## otherwise H-terminated AlN(0001), reaction H2(g) + C2H5* → H* + C2H6(g) (exchange with a surface group; the molecule's H atom bonds to the surface group's C atom, and the rest of the molecule stays on the surface) at a surface Al atom, 0.75 ML H coverage, H on an adjacent Al, 1.00 nm² surface cell
RPBE//r2SCAN+rVV10 results
remark: not checked against measurements; the saddle covers only part of the step
activation barrier (from the adsorbed state): 0.99 eV
transition-state energy (relative to the separated reactants): 0.89 eV
reverse barrier (from an intermediate): 1.15 eV

## hydroxylated α-cristobalite SiO₂(101) with 4.9 single silanols per nm², etch step (*O)3Si(OH) + FNO(g) → (*O)3SiF + OH(NO)(g) (FNO replacing OH), 1.63 nm^2 surface supercell
transition-state theory on HSE06-D3(BJ)//r2SCAN+rVV10 results
remark: r2SCAN+rVV10 missed its lab check on barriers; a lower path may exist
log10 of the rate of crossing the barrier in s⁻¹ (from the gas at 1 Torr, per free site, 25 °C): -7.1
log10 of the rate of crossing the barrier in s⁻¹ (from the gas at 1 Torr, per free site, 250 °C): -3.7
log10 of the rate of crossing the barrier in s⁻¹ (from the gas at 1 Torr, per free site, 600 °C): -1.7
log10 of the rate constant of crossing the barrier in s⁻¹ (from the adsorbed state, 25 °C): -1.5
log10 of the rate constant of crossing the barrier in s⁻¹ (from the adsorbed state, 250 °C): 4.2
log10 of the rate constant of crossing the barrier in s⁻¹ (from the adsorbed state, 600 °C): 7.2

## gas-phase abstraction MoH2Cp2 + NH2 → MoHCp2 + NH3
ωB97X-D3(BJ) results
Mo-H distance (reacting bond in the first reactant): 1.67 Å
Mo-H Mayer bond order (reacting bond in the first reactant): 0.84
Hirshfeld charge on the Mo in the first reactant: 0.35 e

## bare (0001) surface of α-Al₂O₃, Si atom (bonded to 3 H and N) of intact adsorbed SiH3(NiPr2), 0.73 nm⁻² coverage
r2SCAN ΔSCF on r2SCAN+rVV10 geometries results
remark: its lab check passed, but had no case like this; at best metastable, as a reacted form is lower
core-level Si 2p3/2 binding energy (from the vacuum level of the adsorbate-free surface, calibrated to one measured line): 106.39 eV

## gaseous FeCpCl(CO), name: carbonylchloro(cyclopentadienyl)iron
ωB97M-V//ωB97X-D3(BJ) results
remark: a ground state's spin is unsure
electronic energy of the quintet relative to the triplet: 0.06 eV

## wurtzite AlN containing 8.33 at.% gadolinium relative to total cations, (0001) monodomain film, in-plane biaxial strain -3%, a single quasi-random Al₄₄Gd₄N₄₈ configuration
r2SCAN+rVV10 results
remark: not checked against measurements
piezoelectric constant e33: 1.04 C/m²
piezoelectric constant e31: -0.75 C/m²
piezoelectric constant e15: -0.59 C/m²
piezoelectric constant e31,f of a clamped film: -1.07 C/m²

## gas-phase addition of HCl to WOCl₄ to form W(OH)Cl₅
CCSD(T)//ωB97X-D3(BJ) results
remark: not checked against measurements
reaction enthalpy at 298 K: 52.4 kJ/mol

## cubic Sc₂O₃ in Ia3̄, no. 206, Sc-site Si, Wyckoff position 24d, 6 O neighbors, mean distance 2.12 Å, chemical potentials referenced to the elemental phases (Δμi = 0)
HSE06 hybrid DFT results
remark: a hybrid suits this metal reservoir poorly; not checked against measurements
formation energy with Fermi level in mid gap: 3.22 eV
most stable charge with Fermi level in mid gap: 1 e
formation energy with Fermi level at valence band top (charge +1): 0.36 eV
formation energy with Fermi level at valence band top (charge -1): 10.44 eV